Calculated properties

SiGe:O (F-43m, [O] = 1.5×10²¹ cm⁻³, 6.25% of the Si sublattice), ordered alloy, periodic array of neutral dopants, at the undoped r2SCAN lattice, site symmetry mm2, no spin-orbit coupling; TASK on r2SCAN geometries (remark: not checked against measurements; the host is distorted throughout the cell; another form is close in energy, and other methods may prefer it); VBM shift upon doping, with host-core alignment -0.200 eV; fraction of spectral weight preserved at the valence band edge 70 %; O character of the VBM 3.0 %; doping-induced conduction band edge shift (aligned at the host cores) 0.320 eV; CBM spectral weight 78 %; O character of the CBM 2.6 %
Se-substituted 4H-SiC (P63mc, dopant concentration 7.6×10²⁰ cm⁻³, 1.56% of Si positions), charge-neutral periodic doping, quasicubic site bonded to 4 carbon atoms, cell fixed to the undoped r2SCAN lattice, dopant site symmetry 3m, no spin-orbit interaction; HSE06 on r2SCAN geometries (remark: not checked against measurements; another form is close in energy, and other methods may prefer it); VBM shift upon doping, with host-core alignment -0.027 eV; fraction of spectral weight preserved at the valence band edge 99 %; Se character of the VBM 0.3 %; doping-induced conduction band edge shift (aligned at the host cores) -0.114 eV; CBM spectral weight 78 %; Se character of the CBM 9.3 %
I-doped 2H-MoSe2 (P63/mmc) with 2.08% of Se sites substituted (6.7×10²⁰ cm⁻³), neutral dopants periodically arranged in the layered bulk, cell fixed to the undoped r2SCAN+rVV10 one, spin-orbit interaction omitted; LAK on r2SCAN+rVV10 geometries (remark: not checked against measurements; its carriers are neither clearly free nor bound); VBM shift upon doping, with host-core alignment -0.021 eV; fraction of spectral weight preserved at the valence band edge 99 %; I character of the VBM 0.2 %; VB edge exchange splitting (minority spin minus majority spin) 0.032 eV
carbon-doped GaP (F-43m) with a dopant concentration of 3.9×10²⁰ atoms/cm³ (1.56% of the phosphorus replaced), neutral dopants in a periodic supercell, undoped r2SCAN lattice parameters, without SOC; TASK on r2SCAN geometries (remark: not checked against measurements); VBM shift upon doping, with host-core alignment 0.031 eV; fraction of spectral weight preserved at the valence band edge 99 %; C character of the VBM 1.4 %; doping-induced conduction band edge shift (aligned at the host cores) 0.028 eV; CBM spectral weight 99 %; C character of the CBM 0.2 %
GaAs:Tl (F-43m, [Tl] = 1.4×10²¹ cm⁻³, 6.25% of the Ga sublattice), neutral dopants in a periodic supercell, undoped r2SCAN lattice parameters, without SOC; LAK on r2SCAN geometries (remark: not checked against measurements); VBM shift upon doping, with host-core alignment 0.071 eV; fraction of spectral weight preserved at the valence band edge 96 %; Tl character of the VBM 3.2 %; doping-induced conduction band edge shift (aligned at the host cores) -0.033 eV; CBM spectral weight 99 %; Tl character of the CBM 4.9 %
ZnO (P63mc) with Mn on 1.39% of the Zn sites (5.9×10²⁰ cm⁻³), periodic array of neutral dopants, at the undoped r2SCAN lattice, no spin-orbit coupling; LAK on r2SCAN geometries (remark: not checked against measurements); VBM shift upon doping, with host-core alignment -0.031 eV; fraction of spectral weight preserved at the valence band edge 90 %; Mn character of the VBM 0.9 %; VB edge exchange splitting (minority spin minus majority spin) 0.029 eV; doping-induced conduction band edge shift (aligned at the host cores) 0.017 eV; CBM spectral weight 100 %
heavily S-doped GaAlAs2 (P-4m2) with 1.56% substitution on the As sublattice (3.4×10²⁰ cm⁻³), neutral dopants arranged periodically in an ordered alloy, fixed undoped r2SCAN cell, without spin-orbit interaction; r2SCAN meta-GGA (remark: not checked against measurements); VBM shift upon doping, with host-core alignment -0.031 eV; fraction of spectral weight preserved at the valence band edge 98 %; S character of the VBM 0.4 %; doping-induced conduction band edge shift (aligned at the host cores) -0.052 eV; CBM spectral weight 96 %; S character of the CBM 1.7 %
In-site-doped In2O3 (Ia-3) with [Bi]/([Bi] + [In]) = 3.12% (9.5×10²⁰ cm⁻³), dopants: neutral and periodic, site neighbors: 6 O, lattice: undoped r2SCAN, site symmetry: -3, SOC: off; r2SCAN meta-GGA (remark: not checked against measurements; another form is close in energy, and other methods may prefer it); VBM shift upon doping, with host-core alignment -0.026 eV; fraction of spectral weight preserved at the valence band edge 97 %; Bi character of the VBM 0.2 %